First-principles data

PBE+D3(BJ) run on Ni2SSe in P4mm, no. 99 finished: density = 5.759 g/cm³, mean distance to the nearest neighbour = 2.233 Å, lattice constant a = 3.740 Å, lattice constant c = 4.708 Å, mean distance from the Ni site to its 8 nearest neighbours = 2.456 Å
PBEsol run on MoHfSiN in R3m, no. 160 finished: density = 9.585 g/cm³, mean distance to the nearest neighbour = 2.266 Å, lattice constant a = 3.168 Å, lattice constant c = 18.93 Å, mean distance from the Mo site to its 3 nearest neighbours = 2.132 Å
r2SCAN run on Cd2Hg3S3Se2 in R3m finished: density = 6.587 g/cm³, mean distance to the nearest neighbour = 2.586 Å, lattice constant a = 4.253 Å, lattice constant c = 52.18 Å, mean distance from the Hg site to its 4 nearest neighbours = 2.615 Å
r2SCAN run on SiC in P63/mmc, no. 194 finished: density = 4.010 g/cm³, mean distance to the nearest neighbour = 2.025 Å, lattice constant a = 2.856 Å, lattice constant c = 4.702 Å, shortest distance from Si to another atom = 2.025 Å; vs expt.: SiC (α, P63mc): density = 3.2 g/cm³ (ceramic, sintered)
PBE run on ZrGe3O8 in Pmmm, no. 47 finished: density = 5.652 g/cm³, mean distance to the nearest neighbour = 1.933 Å, lattice constant a = 2.999 Å, lattice constant b = 6.511 Å, lattice constant c = 6.577 Å, mean distance from the Zr site to its 6 nearest neighbours = 2.055 Å
PBE run on CsTlIF2 in Imm2, no. 44 finished: density = 4.974 g/cm³, mean distance to the nearest neighbour = 2.585 Å, lattice constant a = 8.716 Å, lattice constant b = 9.728 Å, lattice constant c = 7.909 Å, mean distance from the I site to its first shell of neighbours = 2.951 Å
PBE+D3(BJ) run on HfWS3Se in P3m1, no. 156 finished: density = 7.480 g/cm³, mean distance to the nearest neighbour = 2.499 Å, lattice constant a = 3.360 Å, lattice constant c = 12.21 Å, mean distance from the Hf site to its 6 nearest neighbours = 2.518 Å
PBEsol run on Sn2SSe in C2/m, no. 12 finished: density = 5.816 g/cm³, mean distance to the nearest neighbour = 2.896 Å, lattice constant a = 13.71 Å, lattice constant b = 4.130 Å, lattice constant c = 7.131 Å, β of the conventional cell = 99.83 °
PBEsol run on NaAuSe in P63/mmc finished: density = 7.318 g/cm³, mean distance to the nearest neighbour = 2.772 Å, lattice constant a = 4.387 Å, lattice constant c = 8.138 Å, mean distance from the Na site to its 12 nearest neighbours = 3.249 Å
PBEsol run on rock-salt GdS, +1.5% biaxial strain in the (11-20) plane finished: density = 7.328 g/cm³, mean distance to the nearest neighbour = 2.767 Å, shortest distance from Gd to its first shell of neighbours = 2.767 Å, longest distance from Gd to its first shell of neighbours = 2.802 Å, strain normal to the (11-20) plane = -1.044 %; vs expt.: unstrained GdS (cubic, Fm-3m): density = 7.26 g/cm³
PBE run on Al3P2As in Imm2, no. 44 finished: density = 2.777 g/cm³, mean distance to the nearest neighbour = 2.398 Å
rVV10 run on CoBN2 in P-6m2, no. 187 finished: density = 3.587 g/cm³, mean distance to the nearest neighbour = 1.636 Å, lattice constant a = 2.834 Å, mean distance from the Co site to its 3 nearest neighbours = 1.636 Å